Calculated properties

At the GGA-PBEsol level, Pb substituting for Li (site 2 of 3) in Li3NbO4 (space group P2/c) (1 in 12) shows a net spin moment of the cell of 1 μB and a largest spin moment on one atom of 0.424 μB. At the r2SCAN+D3(BJ) level, a sheet of SnPt2Se6 (space group P-31m) (1 layer) shows an electron affinity of 4.3 eV. According to r²SCAN, the neutral O interstitial (O<sub>i</sub>) in TlGeVCl<sub>6</sub> (space group P312, trigonal) (27-atom cell, μ<sub>i</sub> = μ<sub>i</sub>(pure element)) has a formation energy of 0.1 eV. According to HSE12, a (100)-oriented EuZnSbF surface (space group P4/nmm, tetragonal) (8.5-Å-thick slab) (remark: doubtful: this k-mesh is coarse for a metal) has an ionization energy of 3.5 eV. According to GGA-PBEsol, a Cd-for-Au substitution (CdAu) (4-fold site) in BaAu<sub>2</sub>GaAl (space group Cmme, orthorhombic) (on 1 of 12 sublattice sites) has a substitution energy of 0.9 eV. According to rVV10, Br substituting for Se (6-fold site) in Bi3Se4 (space group R-3m) (1 in 16) has a density of states within about 0.4 eV of the Fermi level of 0.458 states/eV per atom. According to r2SCAN+SOC, a neutral La vacancy (VLa) in La<sub>2</sub>Pd<sub>3</sub>Zn<sub>6</sub> (space group P31m, trigonal) (33-atom supercell) has a density of states within about 0.4 eV of the Fermi level of 0.460 states/eV per atom. At the r²SCAN level, a (110)-oriented FeNiZn<sub>2</sub> surface (space group P4/mmm, tetragonal) (3.7-Å-thick slab) (remark: doubtful) shows a spin polarisation near the Fermi level of -21.30 %. At the LDA level, a neutral native Zn interstitial (Zn<sub>i</sub>) in Ca<sub>6</sub>ZnAl (space group C2/m, monoclinic) (32-atom supercell) shows a density of states within about 0.4 eV of the Fermi level of 0.896 states/eV per atom. At the HSE03 level, the (100) surface of Hg3SeTe2 (space group I-4m2) (6.8 Å film) shows a computed band gap of 1.1 eV. According to MACE-MPA-0 (machine-learned potential), CoPtCu<sub>2</sub> (space group I-4m2, tetragonal) has an elastic constant C44 of 91.44 GPa, a Poisson's ratio (Hill average) of 0.337, a longitudinal speed of sound in a polycrystal of 4.438 km/s, a transverse speed of sound in a polycrystal of 2.200 km/s and an elastic Debye temperature of 314.8 K. According to HSE12s, the (001) surface of Pt2Pd5 (space group C2/m) (12.2 Å film) (remark: doubtful: it includes the strain energy of another functional's geometry) has a surface energy of 1.5 J/m2. At the GGA-PBEsol level, CaAg<sub>2</sub>S<sub>2</sub> (space group P-3m1, trigonal) shows a hole mass (harmonic mean over directions) of 0.358 m_e, a shear modulus (Hill average) of 30.25 GPa, a Young's modulus (Hill average) of 79.43 GPa, an elastic constant C11 of 113.9 GPa and an elastic constant C12 of 54.76 GPa. At the HSE level, La<sub>3</sub>YBiSb<sub>3</sub> (space group Amm2, orthorhombic) (remark: doubtful: it includes the strain energy of another functional's geometry) shows a formation energy of -1.4 eV/atom. According to r²SCAN, a (101)-oriented Ti<sub>2</sub>MoGe<sub>2</sub> surface (space group P4/mbm, tetragonal) (12.3-Å-thick slab) has a density of states within about 0.2 eV of the Fermi level of 0.588 states/eV per atom. According to HSEsol, an atomically thin sheet of WMoSTe<sub>3</sub> (space group P2<sub>1</sub>/m, monoclinic) (1-layer) has a share of 589 nm light that the free film absorbs of 8.390 % and a share of 193 nm light that the free film absorbs of 14.29 %. At the HSE level, a Zn-for-Mg substitution (ZnMg) in MgHg<sub>2</sub>Te<sub>3</sub> (space group Imm2, orthorhombic) (on 1 of 5 sublattice sites) (remark: doubtful: it includes the strain energy of another functional's geometry) shows a substitution energy of 0.8 eV. At the r²SCAN level, an O-for-C substitution (O<sub>C</sub>) (site 3 of 3) in Ti<sub>3</sub>V<sub>3</sub>C<sub>5</sub>N (space group P4/mmm, tetragonal) (on 1 of 20 sublattice sites) (remark: doubtful: the cells may be in different spin or electronic states, so their differences needn't come from the stated change) shows a substitution energy of -4.3 eV. According to HSE, MgCdZn<sub>2</sub>O<sub>4</sub> (space group I-4, tetragonal) has a computed widest gap near the Fermi level of 2.476 eV and a computed gap between filled and empty levels of 2.476 eV. According to BEEF-vdW, the (11-20) surface of PtSbSe (space group P3m1) (11.7 Å film) (remark: doubtful: it includes the strain energy of another functional's geometry) has a surface energy of 0.6 J/m2. At the r²SCAN level, a Si-for-N substitution (SiN) (next to 4 Al) in Ga<sub>2</sub>Al<sub>3</sub>N<sub>4</sub>P (space group I-4m2, tetragonal) (on 1 of 20 sublattice sites) shows a lattice constant a of 3.294 Å, a lattice constant c of 23.26 Å, a mean distance from the doped site to its 4 nearest neighbours of 2.255 Å and a change in volume per atom of 3.333 %. At the HSE level, the (100) surface of Sn5Se5S (space group C2/m) (6.1 Å film) (remark: doubtful) shows a work function of 4.8 eV. According to optPBE-vdW, a Sb-for-S substitution (SbS) (site 1 of 2) in a sheet of TiS<sub>2</sub>I<sub>2</sub> (on 1 of 12 sublattice sites) (remark: doubtful) has an ionization energy of 5.4 eV. At the HISS level, Sb substituting for Se in a sheet of Ga2SeS (1 in 8) (remark: doubtful) shows an ionization energy of 6.6 eV.